r2SCAN+rVV10 gives trigonal BaAl2ZrO6 in P-3m1, no. 164 an electron band mass of 1.71 m0. HSE06 gives KRhTe2 in R-3m a volume per atom of 28.0 Å^3/atom. r2SCAN predicts that monoclinic NiTi in P2_1/m, no. 11 (+1.2% [100]/[010] shear strain) has an average nearest-neighbor distance ⟨dNN⟩ of 2.505 Å, a shortest Ti nearest-neighbour distance of 2.505 Å and a d_max from Ti to its first coordination shell of 2.579 Å. SCAN gives monoclinic Cd3Zn3Te5Se in Cm, no. 8 (remark: doubtful: it includes the strain energy of another functional's geometry) an E_form of -0.38 eV atom⁻¹. HSE06 gives orthorhombic V5Sn in Cmmm, no. 65 an E_form of -0.12 eV atom⁻¹. r2SCAN gives monoclinic Sc3AsS2 in C2/m, no. 12 a cell parameter a of 6.498 Å, a lattice parameter b of 3.753 Å, a unit cell dimension c of 9.162 Å, a ρ of 4.071 g cm⁻³, an average nearest-neighbor distance ⟨dNN⟩ of 2.642 Å and a mean bond length at the As site for 6-fold coordination of 2.677 Å. PBEsol predicts that orthorhombic Ru5Ag3 in Amm2, no. 38 has a θD from the mean sound velocity of 275.3 K. PBEsol gives hexagonal Hf5TiS6 in P-62m, no. 189 (+2% biaxial (0001) strain at constant perpendicular cell length) (remark: without LO-TO splitting) a highest phonon wavenumber at q = 0 (without LO–TO splitting) of 346 1/cm.